DFT results

1. La2NiGa (R3m): GGA-PBEsol product of resistivity and electron mean free path, averaged over directions 13.61 10⁻¹⁶ Ω m², (ρλ)_ab 14.22 10⁻¹⁶ Ω m², ρ × λ parallel to the c axis 12.54 10⁻¹⁶ Ω m², Hill-averaged Poisson ratio 0.202, polycrystalline longitudinal elastic wave velocity vl 3.049 km s⁻¹, aggregate shear-wave velocity VS 1.863 km s⁻¹
2. ordered BaZn0.5Cd0.5 (P4/mmm): GGA-PBEsol (remark: doubtful) product of resistivity and electron mean free path, averaged over directions 14.55 10⁻¹⁶ Ω m²